First-principles data

r²SCAN predicts that Hg$_3$(AsO$_4$)Br (P2$_1$3) has a distance to the next valence band of 0.00 eV. r²SCAN predicts that InGaMoO6 (P42nm) has a distance to the next valence band of 0.25 eV. r²SCAN gives Rb$_3$KMo$_2$O$_8$ (P$\bar{3}$m1) a distance to the next valence band of 0.00 eV. r²SCAN predicts that YCdIO$_6$ (P$\bar{3}$1c) has a distance to the next valence band of 0.00 eV. r²SCAN predicts that Sr4GeN4 (P21/c) has a distance to the next valence band of 0.00 eV. r²SCAN+rVV10 predicts that Tl$_4$GeSe$_4$ (C2/c) has a distance to the next valence band of 0.09 eV. r²SCAN predicts that In4Sn3O12 (P-1) has a distance to the next valence band of 0.01 eV. r²SCAN+rVV10 gives KHgTlTe (F$\bar{4}$3m) a distance to the next valence band of 0.78 eV. r²SCAN predicts that La2GaSbO7 (Imma) has a distance to the next valence band of 0.06 eV. r²SCAN gives Cs$_2$ZnH$_4$ (Pnma) a distance to the next valence band of 0.00 eV. r²SCAN+rVV10 predicts that Zr(IO3)4 (P4/n) has a distance to the next valence band of 0.00 eV. r²SCAN+rVV10 predicts that BaAl$_2$SnS$_6$ (C2/c) has a distance to the next valence band of 0.00 eV.